Calculated properties

[PBEsol] monoclinic Zr18O4N17 [C2/m, No. 12]: magnetic moment = 0.0 μB/atom
[r²SCAN] orthorhombic Sm3InS6 [Pnnm, No. 58] (remark: 4f moments left out): magnetic moment = 0.0 μB/atom
[r²SCAN] rhombohedral CsK3LaBi3S8 [R32, No. 155]: magnetic moment = 0.0 μB/atom
[r²SCAN+rVV10] monoclinic Rb2SeS4 [C2, No. 5]: magnetic moment = 0.0 μB/atom
[r²SCAN+rVV10] monoclinic Ba3In2As4 [C2/c, No. 15]: magnetic moment = 0.0 μB/atom
[r²SCAN] rhombohedral LaUSe2 [R-3m, No. 166] (remark: the magnetic order is undecided): magnetic moment = 0.8 μB/atom
[r²SCAN] monoclinic Na8Th3ZrTe12 [C2, No. 5]: magnetic moment = 0.0 μB/atom
[r²SCAN+rVV10] hexagonal TlInSe2 [P63/mmc, No. 194]: magnetic moment = 0.0 μB/atom
[r²SCAN] monoclinic Rh2Pd5Au6Hg2Cd12 [C2/m, No. 12]: magnetic moment = 0.0 μB/atom
[r²SCAN] hexagonal Al2NbN4H2 [P63/mmc, No. 194] (remark: the magnetic order is undecided): magnetic moment = 0.1 μB/atom
[HSE06] trigonal InSiAsO6 [P312, No. 149]: magnetic moment = 0.0 μB/atom
[r²SCAN+rVV10] cubic Ge15P8Te3Br [Pm-3n, No. 223]: magnetic moment = 0.0 μB/atom
[r²SCAN+U+rVV10] cubic KCu3O4 [Pm-3n, No. 223]: magnetic moment = 0.0 μB/atom
[r²SCAN] trigonal Ti3C2O [P-3m1, No. 164]: magnetic moment = 0.0 μB/atom
[r²SCAN] rhombohedral HoAgO2 [R-3m, No. 166] (remark: 4f moments left out): magnetic moment = 0.0 μB/atom
[r²SCAN] triclinic TiSn3Ge4O12 [P-1, No. 2]: magnetic moment = 0.0 μB/atom
[r²SCANh] triclinic MoSn15Ge8Si7As [P1, No. 1] (remark: the magnetic order is undecided): magnetic moment = 0.0 μB/atom
[PBEsol] trigonal TiNbMo [P3m1, No. 156]: magnetic moment = 0.0 μB/atom
[r²SCAN] orthorhombic AlF3 [Pmmn, No. 59]: magnetic moment = 0.0 μB/atom
[r²SCAN] Sr7Sb2O12 [R32]: magnetic moment = 0.0 μB/atom
[optB86b-vdW] rhombohedral Cs2La2GeS2 [R-3m, No. 166]: magnetic moment = 0.0 μB/atom
[r²SCAN] tetragonal Sr5BiP2F [I4/mcm, No. 140]: magnetic moment = 0.0 μB/atom
[HSE06] Tl8HfTi3O20 [Pm]: magnetic moment = 0.0 μB/atom
[r²SCAN+rVV10] Hg2In8SnSe3S13 [R3m]: magnetic moment = 0.0 μB/atom